r2SCAN meta-GGA predicts that intermetallic La2AgPb (space group Fm-3m) has a mean density of states in a window of roughly ±0.2 eV centred on E_F of 1.038 states/eV per atom, a Fermi velocity averaged over the Fermi surface of 2.283 10⁵ m/s, a polycrystalline shear modulus in the Voigt-Reuss-Hill approximation of 14.92 GPa, a Young's modulus (Voigt–Reuss–Hill average) of 40.95 GPa, an elastic tensor component C11 of 66.16 GPa and an elastic tensor component C12 of 47.07 GPa.
OFR2 predicts that Yb2Sc2O (ytterbium scandium oxide) (space group P4/mmm) (at 8 GPa) has a mean density of states in a window of roughly ±0.2 eV centred on E_F of 1.182 states/eV per atom.
HSE06 hybrid DFT gives intermetallic Ir8Ni (space group I4/mmm) (-0.75% uniaxial strain along [100]) a mean density of states in a window of roughly ±0.2 eV centred on E_F of 0.843 states/eV per atom, a total energy per atom referenced to zero strain of 1.389 meV per atom and a tension-positive uniaxial stress of -4.410 GPa.
PBEsol+SOC predicts that LaIr2Zn2 (space group I4/mmm) (+5.4% shear strain between [100] and [001]) has a mean density of states in a window of roughly ±0.2 eV centred on E_F of 0.513 states/eV per atom.
DFT (PBEsol) gives intermetallic NiCu3Al3 (space group R3m) a mean density of states in a window of roughly ±0.2 eV centred on E_F of 0.404 states/eV per atom.
PBEsol+SOC predicts that intermetallic SrAg2 (space group P6/mmm) has a mean density of states in a window of roughly ±0.2 eV centred on E_F of 0.380 states/eV per atom and a Fermi velocity averaged over the Fermi surface of 7.308 10⁵ m/s.
LDA (VWN) gives intermetallic Co2AuCuSn4 (space group P-3m1) a mean density of states in a window of roughly ±0.2 eV centred on E_F of 0.625 states/eV per atom.
DFT-LDA gives intermetallic Fe2Au6Ag (space group C2/m) a mean density of states in a window of roughly ±0.2 eV centred on E_F of 1.018 states/eV per atom, a spin polarisation in the vicinity of the Fermi level of -71.51 % and a maximum local spin moment of 2.918 Bohr magnetons.
WC predicts that RuPdP (ruthenium palladium phosphide) (space group F-43m) has a mean density of states in a window of roughly ±0.2 eV centred on E_F of 0.413 states/eV per atom and a Fermi velocity averaged over the Fermi surface of 6.893 10⁵ m/s.
r2SCAN-L gives intermetallic Rh3Ir (space group P6_3/mmc) (on the lattice of Rh3Co) a mean density of states in a window of roughly ±0.2 eV centred on E_F of 1.386 states/eV per atom.
r2SCAN meta-GGA predicts that TaMo (space group C2/m) has a mean density of states in a window of roughly ±0.2 eV centred on E_F of 0.601 states/eV per atom, a polycrystalline shear modulus in the Voigt-Reuss-Hill approximation of 93.55 GPa, a Young's modulus (Voigt–Reuss–Hill average) of 248.0 GPa, a Hill-averaged Poisson ratio of 0.326, an aggregate compressional wave velocity V_P of 5.126 km s⁻¹ and a speed of sound (shear waves, polycrystal) of 2.607 km s⁻¹.
SOGGA11 predicts that intermetallic MnFe3In4 (space group P4/mmm) has a mean density of states in a window of roughly ±0.2 eV centred on E_F of 1.092 states/eV per atom, a spin polarisation in the vicinity of the Fermi level of -62.90 % and a maximum local spin moment of 3.254 Bohr magnetons.
r2SCAN meta-GGA predicts that intermetallic RuAg2Cu3 (space group P3m1) (+2.4% biaxial strain in the (0001) plane) has a mean density of states in a window of roughly ±0.2 eV centred on E_F of 0.447 states/eV per atom and a spin polarisation in the vicinity of the Fermi level of -11.23 %.
TPSS gives MgZrAg (space group P4/nmm) a mean density of states in a window of roughly ±0.2 eV centred on E_F of 0.391 states/eV per atom.
vdW-DF-C09 predicts that MgZr4N5 (magnesium zirconium nitride) (space group Immm) (-1.5% biaxial strain in the (001) plane) has a mean density of states in a window of roughly ±0.2 eV centred on E_F of 0.241 states/eV per atom.
BEEF-vdW gives intermetallic RuMo4Ni (space group P3m1) a mean density of states in a window of roughly ±0.2 eV centred on E_F of 0.971 states/eV per atom.
PBEsol+U predicts that DyAgCu4 (space group F-43m) has a mean density of states in a window of roughly ±0.2 eV centred on E_F of 1.730 states/eV per atom, a spin polarisation in the vicinity of the Fermi level of -70.46 % and a maximum local spin moment of 4.931 Bohr magnetons.
DFT (PBEsol) predicts that intermetallic EuMgBi2 (space group I4/mmm) (remark: doubtful: the average over energy may be far from the value at the Fermi level itself, and can even change the other way) has a mean density of states in a window of roughly ±0.2 eV centred on E_F of 1.296 states/eV per atom and a spin polarisation in the vicinity of the Fermi level of 88.81 %.
mBEEF gives Ba2PtF6 (barium platinum fluoride) (space group I4/mmm) (remark: doubtful: a missing or small moment may come from starting with too little spin, or none) a mean density of states in a window of roughly ±0.2 eV centred on E_F of 0.118 states/eV per atom.
DFT-LDA predicts that IrMoO5 (iridium molybdenum oxide) (space group Amm2) (at 2 GPa) has a mean density of states in a window of roughly ±0.2 eV centred on E_F of 0.277 states/eV per atom.
MS-PBEl gives CaOsCoC2 (calcium osmium cobalt carbide) (space group I-4m2) a mean density of states in a window of roughly ±0.2 eV centred on E_F of 0.469 states/eV per atom.
DFT-LDA predicts that Ni7Cu2 (space group P-31m) (at 12 GPa) has a mean density of states in a window of roughly ±0.2 eV centred on E_F of 1.508 states/eV per atom, a spin polarisation in the vicinity of the Fermi level of -66.76 % and a maximum local spin moment of 0.482 Bohr magnetons.
SCAN gives CrNbO3 (chromium niobium oxide) (space group R-3c) a mean density of states in a window of roughly ±0.2 eV centred on E_F of 0.445 states/eV per atom, a spin polarisation in the vicinity of the Fermi level of 97.16 % and a maximum local spin moment of 3.661 Bohr magnetons.
SG4 predicts that TiRhPtCu (space group Pmmm) (at 1.5 GPa) has a mean density of states in a window of roughly ±0.2 eV centred on E_F of 0.212 states/eV per atom and a Fermi velocity averaged over the Fermi surface of 4.058 10⁵ m/s.